Calculated properties

Within r2SCAN, the (110) surface of MnFePtNi (space group P4mm) (9.5 Å film) is found to have a net magnetization of 2.06 μ_B/atom.
Within r2SCAN, the (001) surface of PtNi2 (space group Immm) (15.5 Å film) is found to have a net magnetization of 0.70 μ_B/atom.
A sheet of H<sub>2</sub>CrO<sub>2</sub> (space group Cmc2<sub>1</sub>) (2 layers) was studied in rVV10 (remark: not the ground state), where its net magnetization equals 0.80 μ_B/atom.
Within LDA, a sheet of VSn2S3Se3 (space group Cm) (2 layers) is found to have a net magnetization of 0.00 μ_B/atom.
Within PBEsol, the (100) tetragonal rutile VO<sub>2</sub> surface (11.4 Å film) is found to have a net magnetization of 0.33 μ_B/atom.
the (0001) SnMn<sub>3</sub> surface (space group P6<sub>3</sub>/mmc) (4.2 Å film) was studied in PBEsol, where its net magnetization equals 2.18 μ_B/atom.
Within r2SCAN, TlMoCs<sub>2</sub>F<sub>6</sub> (space group Fm-3m) is found to have a net magnetization of 0.30 μ_B/atom.
Within revPBE, the (11-20) PtNi surface (space group R-3m) (6.7 Å film) is found to have a net magnetization of 0.56 μ_B/atom.
Fe<sub>2</sub>Mn (space group P-3m1) was studied in PBEsol, where its net magnetization equals 1.67 μ_B/atom.
the (0001) Co<sub>3</sub>Si surface (space group P6<sub>3</sub>/mmc) (3.9 Å film) was studied in LDA, where its net magnetization equals 1.03 μ_B/atom.
MgCdCr4Se8 (space group F-43m) was studied in PBE+U, where its net magnetization equals 0.86 μ_B/atom.
Within PBE, a (110) film of Mo (about 9 Å thick, with Fe for the outermost Mo) is found to have a net magnetization of 1.27 μ_B/atom.